Calculated properties

QSGW with the vertex gives KH4BO4 [I-4] an Eg (QSGW with vertex corrections) of 10.07 eV and a minimum vertical gap Eg,dir at the vertex-corrected QSGW level of 10.37 eV.